Simulation summary

BiMn2SnO6 [P1, no. 1], 119Sn Mössbauer effect / r2SCAN meta-GGA / chemical isomer shift of tin relative to SnO2 or CaSnO3 0.29 mm/s / Mössbauer quadrupole splitting of tin -0.49 mm/s / main component V_zz of the EFG tensor at Sn 5.59 ×10²¹ V/m² / Sn quadrupolar asymmetry parameter η_Q 0.59
RbK2P [Fm-3m, no. 225] / r2SCAN+rVV10 / ΔH_f -0.34 eV/atom